Simulation summary

| Formula | Symmetry | Theory | Remark | ΔE_mix vs. P4mm Mn2Fe3Ni3 and P4mm Co2Fe3Ni3 [meV per atom] |
|---|---|---|---|---|
| MnCo3Fe6Ni6 intermetallic | I4mm | GGA-PBEsol | doubtful: the cells may be in different spin or electronic states, so their differences needn't come from the stated change | 41.15 |